Calculated properties

PBE0 gives Cs2KRbSe6 in Cm, no. 8 (constrained to the Cs2KRbTe6 lattice) a calculated band gap of 2.53 eV.